Calculated properties

PBEsol run on Mn₃Al (Pm3̄m) finished: magnetization M = 1.13 Bohr magnetons per atom
PBEsol run on SrAgVTe₃(0 1 0) surface (P2₁/m), 4.2 Å thick film finished: magnetization M = 0.33 Bohr magnetons per atom
HISS run on CmAs(0 0 1) surface (Fm3̄m), 14.5 Å thick film finished: magnetization M = 3.50 Bohr magnetons per atom
PBEsol run on MnCoFe₆Ni₁₆ (Cmmm) finished: magnetization M = 1.27 Bohr magnetons per atom